- zincblende MgO: r2SCAN ΔEf -2.82 eV/atom; vs measured: MgO (rock salt, Fm-3m): formation enthalpy = -143.9 kcal/mol
- SnSiS4 (F-43m): MACE-MPA-0 (machine-learned potential) ΔEf 0.00 eV/atom
- ClPZn₂ (P4̄m2): LDA ΔEf -0.12 eV/atom
- Cd₂HgMgSe₄ (Cm): PBEsol ΔEf -0.63 eV/atom